compound  space group  method  result
SrZnSn₂O₆  P4/mmm  rigid-ion Morse (force field)  lowest Γ-point phonon frequency excluding acoustic modes (imaginary reported as negative) -115.2 cm^-1
Li₂Br₃  R3̄c  AM05  computed band gap 0.00 eV